DFT results

At the r2SCAN molecular dynamics level, one impact of a neutral 25 eV Ar atom on β-Si₃N₄(0001) with 6.0 NH₂ and 6.0 NH per nm² after 6.0 NH₂ per nm² were exchanged for F (0° off-normal, 0 K slab, initial line of flight 0.14 Å from H (0.7 Å above z = 0) and 0.53 Å from N (0.2 Å below), depth z positive into the slab from the outermost host atom) (remark: the total energy wasn't well conserved; one trajectory, not a mean) shows a change in potential energy ΔU at t = 226.1 fs of 6.33 eV and a change in potential energy ΔU at t = 266.8 fs of 4.75 eV.